We ran GGA-PBEsol on a (10-10)-oriented slab of MgCd2S3 (~10 Å thick ({211} of the parent cubic lattice)) and found that its ionisation energy is 5.15 eV.